Calculated properties

We ran r²SCAN on ReW2C3 in P6_3/mmc and found that its ρ_calc is 15.90 g/cm^3, its formation energy ΔEcp relative to the most competing phases is 113 meV per atom, its atomisation energy per atom is 7.75 eV per atom and its density of states at the Fermi level is 0.18 per eV per atom.

When ordered Mg0.5Hg0.5CuSn in P-4m2 is calculated with r²SCAN, the ρ_calc is 8.04 g/cm^3, the formation energy ΔEcp relative to the most competing phases is 66 meV per atom, the atomisation energy per atom is 2.78 eV per atom and the density of states at the Fermi level is 0.32 per eV per atom.

When AlBO3 in P-62c is calculated with r²SCAN, the ρ_calc is 3.39 g/cm^3, the formation energy ΔEcp relative to the most competing phases is 28 meV per atom and the atomisation energy per atom is 6.57 eV per atom.

We ran r²SCAN on LiNi7O8 in Fm-3m and found that its ρ_calc is 6.40 g/cm^3, its formation energy ΔEcp relative to the most competing phases is 8 meV per atom, its atomisation energy per atom is 4.82 eV per atom and its density of states at the Fermi level is 0.31 per eV per atom.

When Sn2GeSi in I-42d is calculated with r²SCAN, the ρ_calc is 5.02 g/cm^3, the formation energy ΔEcp relative to the most competing phases is 91 meV per atom and the atomisation energy per atom is 3.68 eV per atom.

When Re8WC in R3m is calculated with r²SCAN, the ρ_calc is 20.13 g/cm^3, the formation energy ΔEcp relative to the most competing phases is 134 meV per atom, the atomisation energy per atom is 7.49 eV per atom and the density of states at the Fermi level is 0.72 per eV per atom.

When CaTl2Te2 in R-3m is calculated with r2SCAN+rVV10, the ρ_calc is 6.86 g/cm^3, the formation energy ΔEcp relative to the most competing phases is 36 meV per atom and the atomisation energy per atom is 3.33 eV per atom.

When AlW2O6 in P42/mnm is calculated with r²SCAN, the ρ_calc is 8.82 g/cm^3, the formation energy ΔEcp relative to the most competing phases is 23 meV per atom and the atomisation energy per atom is 6.55 eV per atom.

We ran r²SCAN on Al2ZnGeN4 in Pmn2_1 and found that its ρ_calc is 4.73 g/cm^3, its formation energy ΔEcp relative to the most competing phases is -3 meV per atom and its atomisation energy per atom is 4.95 eV per atom.

We ran r2SCAN+rVV10 on LiCu3Bi8Te2 in R3m and found that its ρ_calc is 8.67 g/cm^3, its formation energy ΔEcp relative to the most competing phases is 82 meV per atom, its atomisation energy per atom is 2.91 eV per atom and its density of states at the Fermi level is 0.07 per eV per atom.

When K6AlAs2 in Ibam is calculated with r²SCAN, the ρ_calc is 1.56 g/cm^3, the formation energy ΔEcp relative to the most competing phases is 46 meV per atom, the atomisation energy per atom is 2.01 eV per atom and the density of states at the Fermi level is 0.26 per eV per atom.

When Ag3Mg4 in I4/mmm is calculated with r²SCAN, the ρ_calc is 5.36 g/cm^3, the formation energy ΔEcp relative to the most competing phases is 2 meV per atom, the atomisation energy per atom is 2.39 eV per atom and the density of states at the Fermi level is 0.27 per eV per atom.